When the C_i-Sc_Si complex in 4H-silicon carbide (P63mc) (minimum-energy configuration at every charge state) is calculated with r2SCAN (remark: not checked against measurements), the lowest principal value of the elastic dipole (positive if it expands the crystal) (charge +1, Fermi level at the valence band top) is 5.0 eV, the middle principal value of the elastic dipole (positive if it expands the crystal) (charge +1, Fermi level at the valence band top) is 32.7 eV and the highest principal value of the elastic dipole (positive if it expands the crystal) (charge +1, Fermi level at the valence band top) is 45.5 eV.
We ran DD-r2SCAN on the Zn_Ga-B_Ga complex in wurtzite gallium nitride (P63mc) (minimum-energy configuration at every charge state) (remark: not checked against measurements) and found that its lowest principal value of the elastic dipole (positive if it expands the crystal) (charge -1, Fermi level at the valence band top) is -16.4 eV, its middle principal value of the elastic dipole (positive if it expands the crystal) (charge -1, Fermi level at the valence band top) is -14.3 eV and its highest principal value of the elastic dipole (positive if it expands the crystal) (charge -1, Fermi level at the valence band top) is -12.7 eV.
When the Zr_Al-S_N complex in 2H-aluminum nitride (minimum-energy configuration at every charge state) is calculated with DD-r2SCAN (remark: not checked against measurements), the lowest principal value of the elastic dipole (positive if it expands the crystal) (charge +1, Fermi level at the valence band top) is 27.7 eV, the middle principal value of the elastic dipole (positive if it expands the crystal) (charge +1, Fermi level at the valence band top) is 29.8 eV and the highest principal value of the elastic dipole (positive if it expands the crystal) (charge +1, Fermi level at the valence band top) is 31.4 eV.
When Nb on Zr's site next to interstitial H in monoclinic ZrO2 (P21/c) (in its lowest form at each charge) is calculated with DD-r2SCAN (remark: the supercell may bias an open shell's anisotropy; not checked against measurements), the lowest principal value of the elastic dipole (positive if it expands the crystal) (charge +1, Fermi level at the valence band top) is -5.7 eV, the middle principal value of the elastic dipole (positive if it expands the crystal) (charge +1, Fermi level at the valence band top) is -3.4 eV and the highest principal value of the elastic dipole (positive if it expands the crystal) (charge +1, Fermi level at the valence band top) is 1.7 eV.
When N on O's site next to Nb on Hf's site in monoclinic HfO2 (P21/c) (in its lowest form at each charge) is calculated with r2SCAN (remark: the supercell may bias an open shell's anisotropy; not checked against measurements), the lowest principal value of the elastic dipole (positive if it expands the crystal) (charge -1, Fermi level at the valence band top) is -1.3 eV, the middle principal value of the elastic dipole (positive if it expands the crystal) (charge -1, Fermi level at the valence band top) is -1.0 eV and the highest principal value of the elastic dipole (positive if it expands the crystal) (charge -1, Fermi level at the valence band top) is 4.9 eV.
We ran DD-r2SCAN on the H_i-Hf_Y complex in bixbyite yttrium oxide (minimum-energy configuration at every charge state) (remark: not checked against measurements) and found that its lowest principal value of the elastic dipole (positive if it expands the crystal) (charge 0) is -7.1 eV, its middle principal value of the elastic dipole (positive if it expands the crystal) (charge 0) is -5.1 eV and its highest principal value of the elastic dipole (positive if it expands the crystal) (charge 0) is -2.6 eV.
When the Co_i-C_Si complex in diamond cubic silicon (minimum-energy configuration at every charge state) is calculated with r2SCAN, the lowest principal value of the elastic dipole (positive if it expands the crystal) (charge 0) is -18.7 eV, the middle principal value of the elastic dipole (positive if it expands the crystal) (charge 0) is -15.3 eV and the highest principal value of the elastic dipole (positive if it expands the crystal) (charge 0) is -10.2 eV.